Simulation summary

FeS2Zn (P-4m2), (100) slab by DFT-r2SCAN -> specific surface energy 0.51 J/m2
HgSb8Zn3 (P2_1), (013) slab by r2SCAN+rVV10 (remark: may be polar) -> specific surface energy 0.51 J/m2
NbO12Pb2TaTl2Zr2 (Pm), (111) slab by DFT-r2SCAN -> specific surface energy 0.96 J/m2
HfTi3 (P6_3/mmc), (30-31) slab by DFT-r2SCAN -> specific surface energy 2.11 J/m2
Cu9La2Mn3P7 (P-6), (21-31) slab by DFT-r2SCAN -> specific surface energy 0.97 J/m2
Al3As4Ga (R3m), (11-20) slab by DFT-r2SCAN -> specific surface energy 0.82 J/m2
SbY (P-6m2), (20-21) slab by DFT-r2SCAN -> specific surface energy 0.84 J/m2
Au3Sn2Sb (P63/mmc), (10-16) surface by r2SCAN+rVV10 -> specific surface energy 0.76 J/m2
GaO3Sc (R-3), (0001) slab by DFT-r2SCAN -> specific surface energy 1.19 J/m2
KAcS2 (I41/amd), (001) surface by r2SCAN+rVV10 -> specific surface energy 0.57 J/m2
Li2SnTe4Zn (I-4), (211) slab by r2SCAN+rVV10 -> specific surface energy 0.48 J/m2
GaI3InTl (P2_1/m), (10-3) slab by r2SCAN+rVV10 -> specific surface energy 0.26 J/m2